Calculated properties

Task: estimate the r2SCAN+rVV10 result for a neutral silver vacancy defect in orthorhombic AgZnInTe3 (C2221).
Answer: net magnetic moment of the vacancy supercell relative to the pristine supercell 0.00 μ_B

Task: estimate the r2SCAN meta-GGA result for a neutral O vacancy in Ca3Fe2Re2O12 (P1).
Answer: net magnetic moment of the vacancy supercell relative to the pristine supercell -2 μ_B

Q: What does r2SCAN meta-GGA give for a neutral vanadium vacancy defect in tetragonal RbVN2 (I-42d)?
A: The net magnetic moment of the vacancy supercell relative to the pristine supercell is 0.00 μ_B.

Q: What does r2SCAN+rVV10 give for a neutral thallium vacancy defect in monoclinic TlIn5Se7 (P21/m)?
A: The net magnetic moment of the vacancy supercell relative to the pristine supercell is 0.00 μ_B.

Q: What does r2SCAN+rVV10 give for a neutral selenium vacancy defect in monoclinic Cu2HgSe3 (Cc)?
A: The net magnetic moment of the vacancy supercell relative to the pristine supercell is 0.00 μ_B.

Q: What does r2SCAN meta-GGA give for a neutral calcium vacancy defect in hexagonal CaPtCu4 (P-6m2)?
A: The net magnetic moment of the vacancy supercell relative to the pristine supercell is 0.00 μ_B.

Q: What does r2SCAN meta-GGA give for a neutral zinc vacancy defect in orthorhombic Zn2AsN3 (Cmc21)?
A: The net magnetic moment of the vacancy supercell relative to the pristine supercell is 0.00 μ_B.

Task: estimate the r2SCAN meta-GGA result for a neutral nitrogen vacancy defect in orthorhombic RbHfTiN3 (Cmcm).
Answer: net magnetic moment of the vacancy supercell relative to the pristine supercell 0.00 μ_B